Computed values

Ca7MnTaW7O32 in P1 by r2SCAN+U+rVV10 → density 6.43 g/cm³, formation energy ΔEcp relative to the most competing phases 45 meV per atom
Ta3Co4Zn in R-3m by r²SCAN → density 12.80 g/cm³, formation energy ΔEcp relative to the most competing phases 16 meV per atom, cohesion energy 5.73 eV per atom, DOS at the Fermi level 0.44 per eV per atom
Cs2Te in Pnma by r2SCAN+rVV10 → density 4.48 g/cm³, formation energy ΔEcp relative to the most competing phases -164 meV per atom, cohesion energy 2.61 eV per atom [experimental value: density = 4.3 g/cm³ (pycnometric)]
rhombohedral HgAu in R-3m by r²SCAN → density 16.71 g/cm³, cohesion energy 1.84 eV per atom, DOS at the Fermi level 0.321 per eV per atom
orthorhombic IrHf in Cmcm by r²SCAN → density 17.33 g/cm³, formation energy ΔEcp relative to the most competing phases 57 meV per atom, cohesion energy 7.74 eV per atom, DOS at the Fermi level 0.51 per eV per atom
tetragonal ZnAc2O4 in P42/ncm by r²SCAN → density 9.22 g/cm³, formation energy ΔEcp relative to the most competing phases 21 meV per atom, cohesion energy 5.84 eV per atom
trigonal In2Zr3N2 in P-3m1 by r2SCAN+rVV10 → density 7.64 g/cm³, formation energy ΔEcp relative to the most competing phases 110 meV per atom, cohesion energy 5.92 eV per atom, DOS at the Fermi level 0.31 per eV per atom
YCo2B2 in I4/mmm by r²SCAN → density 6.43 g/cm³, formation energy ΔEcp relative to the most competing phases -46 meV per atom, DOS at the Fermi level 0.30 per eV per atom